Computed values

Calculations on Y4AuGa3 [Pmm2] with DFT-r2SCAN yield a shear modulus of 40.3 GPa, a Young's modulus of 103 GPa, a Poisson ratio of 0.27, a density of 6.59 g/cm³, a hydrostatic bulk modulus of 75.2 GPa and a universal anisotropy index of 0.97.
Calculations on NiRh2B2 [C2/c] with DFT-r2SCAN yield an interband ε2 (3 eV) of 14 and an interband ε2 (5 eV) of 8.4.